{"compound": "Zn3BeSe4", "space_group": "I-42m", "method": "HSE06", "calculated smallest direct gap [eV]": 3.03, "calculated band-gap energy (incl. SOC) [eV]": 2.89}
{"compound": "Ca(BF4)2", "space_group": "I-4m2", "method": "r2SCAN", "shear modulus [GPa]": 16, "Young's modulus E [GPa]": 42}